Computed values

Within DFT-r2SCAN, VFe4AlSi2 (vanadium iron aluminum silicide) (space group R-3m) is found to have a CBM effective mass of 3.70 m0.

NaMoTeO6 (space group P-31c) was studied in DFT-r2SCAN, where its CBM effective mass equals 3.80 m0.

Within DFT-r2SCAN, Sr2Pb(OH)8 (space group P2_1/c) is found to have a CBM effective mass of 0.66 m0.

Within DFT-r2SCAN, La2CdO2Se2 (space group P4_2/nmc) is found to have a CBM effective mass of 0.36 m0.

LiB13C2 (space group Imma) was studied in DFT-r2SCAN, where its CBM effective mass equals 0.93 m0.

Na3TbY2Te6 (sodium terbium yttrium telluride) (space group C2/m) was studied in r2SCAN+rVV10, where its CBM effective mass equals 0.46 m0.

C15H14N4O4 (space group P-1) was studied in r2SCAN+rVV10, where its CBM effective mass equals 9.20 m0.

Within DFT-r2SCAN, Na3Cd2Cl7 (sodium cadmium chloride) (space group Cmc2_1) is found to have a CBM effective mass of 0.51 m0.

Within r2SCAN+rVV10, Na2NbI6 (sodium niobium iodide) (space group R-3) is found to have a CBM effective mass of 1.80 m0.

Ga2O3 (gallium oxide) (space group Cmc2_1) was studied in DFT-r2SCAN, where its CBM effective mass equals 0.36 m0. In the lab, Ga2O3 (β, C2/m) shows an electron mass of 0.28 m_e (isotropic average, n-type, optical Hall effect).

RbTlCr2O8 (rubidium thallium chromium oxide) (space group P-3) was studied in DFT-r2SCAN, where its CBM effective mass equals 2.60 m0.

Within DFT-r2SCAN, KHAs2O6 (space group P2_1/c) is found to have a CBM effective mass of 0.56 m0.

Hg3ZrS2F6 (space group P-3m1) was studied in DFT-r2SCAN, where its CBM effective mass equals 0.77 m0.

Cu2O(SeO3) (space group P21/c) was studied in DFT-r2SCAN, where its CBM effective mass equals 5.10 m0.

Cs2AgPuCl6 (space group Fm-3m) was studied in r2SCAN+rVV10, where its CBM effective mass equals 7.30 m0.

Within r2SCAN+rVV10, AgSnBr3 (silver tin bromide) (space group P2_1/m) is found to have a CBM effective mass of 0.52 m0.

Within DFT-r2SCAN, Ca3SbBO3 (space group P6_3/mmc) is found to have a CBM effective mass of 0.77 m0.

Within r2SCAN+rVV10, C13H14Cl2CoN2 (space group P2_1/m) is found to have a CBM effective mass of 11.00 m0.

Within DFT-r2SCAN, ilmenite KSbO3 is found to have a CBM effective mass of 0.46 m0.

Cs2MnNp2Se6 (space group C2/m) was studied in r2SCAN+rVV10, where its CBM effective mass equals 31.00 m0.

Within DFT-r2SCAN, Ca2AgPuO6 (space group C2/m) is found to have a CBM effective mass of 6.60 m0.

Mn2AtBr3 (space group P-3m1) was studied in r2SCAN+U+rVV10, where its CBM effective mass equals 1.80 m0.

Within r2SCAN+rVV10, Ba2NpS4 (barium neptunium sulfide) (space group Pbam) is found to have a CBM effective mass of 8.10 m0.

Within DFT-r2SCAN, monoclinic GaAlO3 (space group C2/m) is found to have a CBM effective mass of 0.36 m0.